Computed values

crystal & case & theory & remark & result \\
\hline
clean copper (111) surface & tetraisopropoxohafnium adsorbed on a full inhibitor layer of acetylacetone (enol) (bound by Hacac → C5H7O2* + ½ H2; 2.7 per nm²), less one molecule per cell,, 1.48 nm² cell & r²SCAN+rVV10 & not checked against measurements & molecular E_ads, negative for exothermic adsorption -1.09 eV \\
O vacancy with added S near the amorphous SiO2/amorphous InGaZnO4 interface (model 2) & 0.5 Å into the amorphous InGaZnO4 from interface 1 & HISS & one site in one model; includes a wider rearrangement of the stack; a lower structure may be missing; not checked against measurements & passivation reaction energy (negative if exothermic) exchanging atoms with orthorhombic S8 (Fermi level at mid-gap of amorphous InGaZnO4) 0.53 eV; passivation energy by reaction with H2S and release of H2, negative if exothermic, Fermi level at midgap of amorphous InGaZnO4 1.02 eV \\